{"formula": "Ta₂NiS₄", "sg": "P3̄m1, No. 164", "case": "nanosheet, 1L", "xc": "rVV10", "E_vac − EF [eV]": 5.8}
{"formula": "MgRhPdZn", "sg": "F-43m", "case": "(110) surface, 6.4 Å film", "xc": "vdW-DF-C09", "E_vac − EF [eV]": 4.3}
{"formula": "La₂Rh₂Pd(100) surface", "sg": "P4/mbm, No. 127", "case": "7.4 Å thin film", "xc": "r2SCAN+SOC", "E_vac − EF [eV]": 2.7}
{"formula": "Cu₈Al", "case": "thin film exposing the (100) face, t_film ≈ 8 Å, surface ∥ parent {110}_cubic, outermost Cu → Co", "xc": "SOGGA", "E_vac − EF [eV]": 4.5}
{"formula": "IrZn2Ge", "sg": "P63/mmc", "case": "(0001) surface, 16.4 Å film", "xc": "v2-sregTM", "E_vac − EF [eV]": 3.9}
{"formula": "VTlF₂(112̄0) surface", "sg": "R3̄m, No. 166", "case": "6.5 Å thin film", "xc": "r2SCAN+D3(BJ)-ATM", "E_vac − EF [eV]": 3.0}
{"formula": "SrPdSb", "sg": "P63/mmc", "case": "(11-20) surface, 4.5 Å film", "xc": "HISS", "E_vac − EF [eV]": 4.3}
{"formula": "TaFeTe₂", "sg": "P3m1, No. 156", "case": "nanosheet, 1L", "xc": "PBEsol+SOC", "remark": "doubtful", "E_vac − EF [eV]": 4.4}
{"formula": "Ti₄RhAg", "case": "thin film exposing the (110) face, roughly 8 Å in thickness, outermost Rh sites occupied by Ir", "xc": "DFT-r2SCAN", "remark": "doubtful", "E_vac − EF [eV]": 4.0}
{"formula": "U₂Ru₂Sn(100) surface", "sg": "P4/mbm, No. 127", "case": "7.5 Å thin film", "xc": "PBEsol+SOC", "E_vac − EF [eV]": 3.4}
{"formula": "ScPt₂In(110) surface", "sg": "P4/mmm, No. 123", "case": "21.9 Å thin film", "xc": "DFT-r2SCAN", "E_vac − EF [eV]": 4.3}
{"formula": "Ru₂CoNiGe₄(010) surface", "sg": "Cm, No. 8", "case": "9.3 Å thin film", "xc": "DFT-PBEsol", "E_vac − EF [eV]": 4.9}